First-principles data

SrHgIn3 (space group I4mm, #107); hybrid DFT (HSE06); heat of formation: -0.39 eV/atom
TiHf2S5Se (space group Cm); r2SCAN+D3(BJ); heat of formation: -1.73 eV/atom
Hf5Au (space group C2/m, #12); PET-MAD-S 1.6 (machine-learned potential); heat of formation: -0.15 eV/atom
Nb8Rh (space group Fmmm, #69); hybrid DFT (HSE06); heat of formation: -0.17 eV/atom
SrSnS2 (space group Amm2, #38); mBEEF; heat of formation: -1.36 eV/atom
CuNi2InSb (space group P3m1, #156); DFT-PBEsol; heat of formation: -0.14 eV/atom
Hf3Ru4Zn (space group R-3m, #166); DFT (LDA) (remark: doubtful: it includes the strain energy of another functional's geometry); heat of formation: -0.59 eV/atom
InAl5PSb5 (space group P3m1, #156); DFT-PBEsol; heat of formation: -0.13 eV/atom
MgV2Se4 (space group C2/m, #12); DFT-PBEsol; heat of formation: -0.87 eV/atom
Hf4NbS8Te2 (space group P3m1, #156); rVV10; heat of formation: -1.40 eV/atom
Pt3Au5 (space group Cmmm, #65); r2SCAN-L; heat of formation: 0.04 eV/atom
MgPb4S4Se (space group R3m, #160); TPSS (remark: doubtful: it includes the strain energy of another functional's geometry); heat of formation: -0.73 eV/atom